ordered Hf0.5Zr0.5O2 (space group Pc, No. 7), hydrogen-fluorine pair (H_i–F_O), polar orthorhombic phase, Hf and Zr in alternate (001) planes, charge -2, at a 3-fold site of O, C1 symmetry, atom: the defect's H, with 2 Zr, 1 Hf, 3 O and 1 F as neighbours
functional: r2SCAN
highest single-atom vibrational wavenumber with all other atoms frozen: 1697 cm-1
ν̃_E (intermediate-stiffness axis, all other atoms fixed): 1274 cm-1
Einstein wavenumber along the softest principal axis (all other atoms fixed): 809 cm-1